Computed values

compound	symmetry	theory	elastic constant C44 [GPa]	Poisson's ratio (Hill average)
Co2Cu3 intermetallic	R-3m	MACE-MPA-0 (machine-learned potential)	57.18	0.306